Computed values

amorphous Hf40Ta35Ba25 oxide; r2SCAN+rVV10 (remark: a learned potential made the glass); isochoric specific heat capacity from harmonic phonons at 500 K: 0.327 J g⁻¹ K⁻¹; isochoric specific heat capacity from harmonic phonons at 600 K: 0.338 J g⁻¹ K⁻¹